DFT results

At the DFT (r2SCAN) level, tetragonal intermetallic LaZn2Ga2 [P4/nmm, No. 129] shows an electrons per atom (filled shells, La 5d) of 2.4, a band centre from the Fermi level (filled shells, La 5d) of -2.27 eV, an electrons per atom (filled shells, La 4f) of 0.2, a band centre from the Fermi level (filled shells, La 4f) of -1.57 eV, an electrons per atom (filled shells, Zn 3d) of 9.9 and a band centre from the Fermi level (filled shells, Zn 3d) of -7.53 eV.

At the r2SCAN+rVV10 level, C2H10F10N2Np2 [C2/c] shows a magnetisation of 0.29 T.

According to DFT (r2SCAN), hexagonal nickel silicide (Ni5Si3) [P6_3/mcm, No. 193] has a mean Bader basin volume (Ni) of 11.3 Å³ and a mean Bader basin volume (Si) of 10.8 Å³.

At the DFT (r2SCAN) level, CeNi2Al5 [Immm] shows a states at the Fermi level per eV per atom of its element (Ce 5d) of 0.45, a states at the Fermi level per eV per atom of its element (Ce 4f) of 0.68, a states at the Fermi level per eV per atom of its element (Ni 3d) of 0.30 and a states at the Fermi level per eV per atom of its element (Al 3p) of 0.19.